r²SCAN+rVV10 gives the (01-12) face of trechmannite (AgAsS2) a surface energy γ of 0.39 J/m².
r²SCAN predicts that the (10-17) face of PdAu6 [R-3m] has a surface energy γ of 1.03 J/m².
r²SCAN gives the (11-20) face of Sr2Pd12Ga7 [P-6] a surface energy γ of 1.28 J/m².
r²SCAN+rVV10 gives the (111) face of Cd6SiTe8 [F-43m] (remark: may be polar) a surface energy γ of 0.34 J/m².
r²SCAN predicts that the (101) surface of TlAgTe [Pnma] has a surface energy γ of 0.27 J/m².
r²SCAN+rVV10 predicts that the (001) surface of ThNbGe2 [Pnma] has a surface energy γ of 1.63 J/m².
r²SCAN predicts that the (010) face of Ba2Pd8As [Amm2] has a surface energy γ of 1.04 J/m².
r²SCAN+D4 gives the (1-11) face of VS2I2 [P-1] a surface energy γ of 0.17 J/m².
r²SCAN+rVV10 gives the (111) face of La4Zn2O [Fd-3m] a surface energy γ of 1.14 J/m².
r²SCAN+rVV10 gives the (151) face of TbSnGe [Cmcm] a surface energy γ of 1.10 J/m².
r²SCAN gives the (210) face of YGe64 [P-43m] a surface energy γ of 1.02 J/m².
r²SCAN gives the (11-23) surface of UCo4B [P6/mmm] a surface energy γ of 2.32 J/m².